Calculated properties

Formula, Space group, Functional, Result
ThNCl, P4/nmm, r2SCAN, calculated Eg^dir 3.17 eV
Ba2Lu2O5 (barium lutetium oxide), Pbam, HSE06, calculated Eg^dir 4.54 eV; D_calc 7.54 g/cm^3; decomposition energy (negative if stable) 31 meV/atom
MgBe4CN2, R-3m, HSE06, calculated Eg^dir 4.90 eV
Ba2BeP2 (barium beryllium phosphide), Ibam, r2SCAN+rVV10, calculated Eg^dir 0.77 eV
Tl2MgSnS4 (thallium magnesium tin sulfide), I-42m, HSE06, calculated Eg^dir 1.45 eV
Tl3BSe3, P21/m, HSE06, calculated Eg^dir 1.53 eV
LiYTe2 (lithium yttrium telluride), I41/amd, HSE06, calculated Eg^dir 1.55 eV
(S4)(BBr4)2, P-1, r2SCAN+rVV10, calculated Eg^dir 0.93 eV